First-principles data

formula & space group & theory & result \\
\hline
Rb$_2$NpF$_7$ & C2/c & DFT-r2SCAN & distance to the next valence band of its spin 0.00 eV; distance to the valence top of the other spin 1.50 eV \\
CuMgMn3O8 & C2/m & r²SCAN+U & nearest neighbours (Mn–O) 1.89 Å; nearest neighbours (Cu–O) 1.96 Å; nearest neighbours (Mg–O) 2.08 Å \\
KTa(PO$_4$)$_2$ & P$\bar{3}$ & DFT-r2SCAN & quadrupole coupling size (Ta) 131 MHz; highest NQR line (Ta) 28.0 MHz; field gradient Vzz (P) -5.80 ×10²¹ V/m²; field gradient's asymmetry (P) 0.00 \\
Zr$_3$Pd$_{12}$In & P4/mmm & DFT-r2SCAN & absorption of a small sphere in water (400 to 700 nm) 8.9 μm²/μm³; absorption of a small sphere in water (700 to 1350 nm) 2.2 μm²/μm³ \\